Simulation summary

mono-H-terminated Si(100)-(2×1) (one H bonded to each dimer atom), etch step (*Si)2(*SiH)SiH + H2O2(g) → (*Si)2SiH(OH) + *SiH(OH) (H2O2 breaking the Si-Si dimer bond), 1.18 nm² surface cell by rev-vdW-DF2//r2SCAN+rVV10 (remark: r2SCAN+rVV10 missed its lab check on barriers; a higher saddle may lie on the way; a lower path may exist; other bonds change too; the etchant has already bound at the start; the saddle covers only part of the step; the saddle may be that of another motion) → energy barrier for the back reaction 5.22 eV
α-cristobalite SiO₂(101) with 4.9 single Si-OH groups per nm², reaction O-Zr(NMe2)3* + NH3 → O-Zr(NH2)(NMe2)2* + HNMe2 (co-reactant's ligand exchange; following O-H* + Zr(NMe2)4 → O-Zr(NMe2)3* + HNMe2; the grafted Zr is bonded to one O and one OH of the surface), 1.63 nm² surface cell by RPBE//r2SCAN+rVV10 (remark: r2SCAN+rVV10 missed its lab check on barriers; a barrierless path may exist; a lower path may exist; other bonds change too) → reverse barrier from the adsorbed products 2.19 eV
otherwise H-covered Si(001)-2×1, reaction SiH3* → SiH* + H2(g) (elimination from an adsorbed fragment; the group's H leaves with one of its own H atoms) at the two atoms of one dimer (Ge-SiH3 and Ge-H), 2.36 nm² cell by r2SCAN+rVV10 (remark: not checked against measurements; other bonds change too) → reverse barrier from the adsorbed products 0.21 eV